Simulation summary

HSE gives PtNi2IrSc2 (#12) (remark: doubtful: the cell and its end members may not have kept one structure) a ΔH_mix relative to Sc2IrNi3 (R-3m) and Sc2IrPt3 (R-3m) of -64.78 meV per atom.